Calculated properties

Calculations on diffusion of Cl within the plane of the Σ3 (111)/[1-10] symmetric tilt GB of FCC Rh with RPBE (remark: the same calculation in r2SCAN missed its lab check) yield a solute segregation energy from the preferred site in bulk rhodium (negative for binding) of -0.09 eV.